Simulation summary

| Formula | Symmetry | System | Theory | Remark | Result |
|---|---|---|---|---|---|
| BaPd5 | P6/mmm | K substituting for Ba, 1 in 6 | DFT-r2SCAN | - | electronic DOS in a window of about ±0.4 eV centered on the Fermi energy 0.855 states/eV per atom |
| Mo2NiAl9 | No. 1 | neutral aluminum vacancy (VAl) (site 1 of 5), 36-atom supercell | DFT-r2SCAN | - | electronic DOS in a window of about ±0.4 eV centered on the Fermi energy 0.463 states/eV per atom |
| Pt3Pd13 | No. 38 | neutral palladium vacancy (VPd) (site 1 of 7), 32-atom supercell | DFT-PBEsol | - | electronic DOS in a window of about ±0.4 eV centered on the Fermi energy 1.635 states/eV per atom |
| Ti4Mn3Rh | No. 47 | substitutional rhenium impurity at the manganese site (ReMn) (site 1 of 2), 1 of 12 replaced | DFT (LDA) | - | electronic DOS in a window of about ±0.4 eV centered on the Fermi energy 0.923 states/eV per atom; electron spin polarization in an energy window around EF -22.41 %; total spin moment ms of the cell 3.579 μB; highest spin magnetic moment among all atomic sites 0.638 μB |
| La2Ir4CuP3 | No. 115 | substitutional lutetium impurity at the lanthanum site (LuLa), 1 of 6 replaced | DFT-r2SCAN | - | electronic DOS in a window of about ±0.4 eV centered on the Fermi energy 0.359 states/eV per atom |
| IrNi7GeSi7 | No. 6 | substitutional manganese impurity at the nickel site (MnNi) (site 3 of 7), Mn doping level: 14.3% | DFT-r2SCAN | - | electronic DOS in a window of about ±0.4 eV centered on the Fermi energy 0.271 states/eV per atom |
| TiTa2Nb3C3 | No. 146 | - | DFT (LDA) | - | electronic DOS in a window of about ±0.4 eV centered on the Fermi energy 0.582 states/eV per atom |
| Hf6TiN7 | No. 148 | - | DFT (LDA) | doubtful | electronic DOS in a window of about ±0.4 eV centered on the Fermi energy 0.345 states/eV per atom |
| Cs2HgF5 | No. 123 | substitutional aluminum impurity at the mercury site (AlHg), 1 of 4 replaced | r2SCAN+D3(BJ)-ATM+SOC | - | electronic DOS in a window of about ±0.4 eV centered on the Fermi energy 0.314 states/eV per atom |
| TiAl3-type TaPd3 | - | substitutional rhenium impurity at the palladium site (RePd) (site 2 of 2), Re doping level: 3.7% | DFT-r2SCAN | - | electronic DOS in a window of about ±0.4 eV centered on the Fermi energy 0.465 states/eV per atom |
| cobalt distannide | No. 140 | substitutional gallium impurity at the cobalt site (GaCo), 1 of 8 replaced | DFT-PBEsol | - | electronic DOS in a window of about ±0.4 eV centered on the Fermi energy 0.545 states/eV per atom |
| Zr4InN3 | No. 194 | substitutional carbon impurity at the nitrogen site (CN) (site 2 of 2), 1 of 18 replaced | DFT-r2SCAN | - | electronic DOS in a window of about ±0.4 eV centered on the Fermi energy 0.262 states/eV per atom |